First-principles data

compound  case  method  remark  defect concentration nd that lowers κL by 10% at 300 K [per cm³]  defect concentration nd that lowers κL by 50% at 300 K [per cm³]
zincblende CSi  Be_C defect, charge state +4, Be relaxed off-center, resembling an interstitial–vacancy pair, free-carrier scattering neglected  PBEsol (partly with r²SCAN force constants) + T-matrix and Boltzmann transport  the same calculation in r2SCAN missed its lab check on dopants that give free carriers; the defect's scattering is probably a little low; may not be converged in the phonon mesh; from a small supercell, whose images affect the defect strongly  3.4e+18  6.1e+19